First-principles data

With r²SCAN-D4//rev-vdW-DF2, we obtain for solid Cu2(iPr-amd)2 (molecular crystal, sp. gr. C2/c, Z(primitive) = 4) (remark: the same calculation in rev-vdW-DF2 missed its lab check on differences between like compounds; melting and decomposition are ignored; this method overstates metal-organics' vapor pressures, on average over tenfold; a very soft mode may overstate the entropy and pressure) a log10 of the vapor pressure in Pa (25 °C) of -4.9, a log10 of the vapor pressure in Pa (150 °C) of 1.8, a log10 of the vapor pressure in Pa (200 °C) of 3.5, a log10 of the vapor pressure in Pa (250 °C) of 4.8 and a sublimation temperature at a vapor pressure of 1 Torr of 432 K.
Calculations on solid Ru(tfac)2(CO)2 (molecular crystal, sp. gr. P-1, Z_prim = 2, one ordered configuration of the disordered crystal) with PBE0-D4//rev-vdW-DF2 (remark: the same calculation in rev-vdW-DF2 missed its lab check on differences between like compounds; melting and decomposition are ignored; this method overstates metal-organics' vapor pressures, on average over tenfold) yield a log10 of the vapor pressure in Pa (0 °C) of 0.0, a log10 of the vapor pressure in Pa (25 °C) of 1.5, a log10 of the vapor pressure in Pa (50 °C) of 2.8, a log10 of the vapor pressure in Pa (100 °C) of 4.8 and a sublimation temperature at a vapor pressure of 1 Torr of 309 K.
With PBE0-D4//rev-vdW-DF2, we obtain for the ZrBr₄ crystal (molecular crystal, space group Pa-3, 8 formula units per primitive cell, hypothetical packing copied from the Ti analogue) (remark: the same calculation in rev-vdW-DF2 missed its lab check on differences between like compounds; melting and decomposition are ignored; may be wrong, to judge by measurements; the real compound may be bridged, and far less volatile) a log10 of the vapor pressure in Pa (-50 °C) of -2.2, a log10 of the vapor pressure in Pa (0 °C) of 0.7, a log10 of the vapor pressure in Pa (25 °C) of 1.7, a log10 of the vapor pressure in Pa (50 °C) of 2.6 and a sublimation temperature at a vapor pressure of 1 Torr of 309 K.
With r²SCAN+rVV10//rev-vdW-DF2, we obtain for solid C8H12O8Si (SMILES CC(=O)O[Si](OC(C)=O)(OC(C)=O)OC(C)=O) (molecular crystal, sp. gr. P-421c, Z(primitive) = 2) (remark: the same calculation in rev-vdW-DF2 missed its lab check on differences between like compounds; melting and decomposition are ignored) a log10 of the vapor pressure in Pa (25 °C) of -4.4, a log10 of the vapor pressure in Pa (75 °C) of -1.1, a log10 of the vapor pressure in Pa (125 °C) of 1.3, a log10 of the vapor pressure in Pa (175 °C) of 3.3 and a sublimation temperature at a vapor pressure of 1 Torr of 417 K.